Simulation summary

MgScZr2 (P4mm), (110) surface, 8.9 Å film
functional: HSE06
density of states N(E) averaged over approximately E_F ± 0.2 eV: 1.106 states/eV per atom

Ta6Ru5Rh, thin (100)-oriented layer, about 12 Å thick ({110} on the underlying tetragonal axes), with Mn for the outermost Ru
functional: HSE06
density of states N(E) averaged over approximately E_F ± 0.2 eV: 0.500 states/eV per atom
spin polarization near E_F: -18.25 %
highest spin moment of any atom: 4.144 μ_B

WSiC2 (R3m)
functional: PBEsol
density of states N(E) averaged over approximately E_F ± 0.2 eV: 0.411 states/eV per atom
mean Fermi velocity ⟨v_F⟩: 3.432 10⁵ m/s
polycrystalline shear modulus in the Voigt-Reuss-Hill approximation: 114.7 GPa
Young's modulus (Voigt–Reuss–Hill average): 295.8 GPa
second-order elastic constant C11: 428.8 GPa
second-order elastic constant C12: 138.7 GPa

Au2Ag3Zn6(100) surface (C2/m), 18.7 Å film
functional: HSE06
density of states N(E) averaged over approximately E_F ± 0.2 eV: 0.293 states/eV per atom